With r²SCAN, we obtain for TeS2 (tellurium disulfide) in #5 (remark: signs depend on the cell's orientation) a d22 (SHG) of 201 pm/V, a d16 (SHG) of -75.3 pm/V, a d23 (SHG) of 67.5 pm/V and a d14 (SHG) of -20.6 pm/V.
Calculations on smirnite (Bi2O2(TeO3)) with r²SCAN (remark: signs depend on the cell's orientation) yield a d33 (SHG) of 6.26 pm/V, a d32 (SHG) of 3.62 pm/V and a d31 (SHG) of -3.35 pm/V.